Al$_4$GaInSb$_6$ in P3m1, trigonal; RPBE (remark: doubtful: the gap is so narrow that the bands may be inverted); effective mass of electrons: 0.04 m₀
titanium orthosilicate (TiSiO$_4$) in C2, monoclinic, -1% biaxial strain in the (001) plane; MS2 (remark: doubtful); effective mass of electrons: 5.33 m₀